Computed values

At the DD-PBE0 on HSE06 geometries level, Se on O's site in monoclinic HfO2 in P21/c (charge +1, spin 1/2, on the O site with 3 Hf at a mean 2.08 Å, about C1 symmetry, nucleus: O with 3 Hf at 2.05 to 2.25 Å, 2.44 Å from the atom with the most spin) (remark: this charge is never the stable one) shows an isotropic ¹⁷O HFCC of -42.7 MHz, an anisotropic ¹⁷O hyperfine coupling constant b (A∥ = a + 2b) of -35.0 MHz, a C$_Q$(¹⁷O) of -1.86 MHz and a ∫(ρ↑ − ρ↓) dV over the atom's Voronoi cell of 0.209 electrons.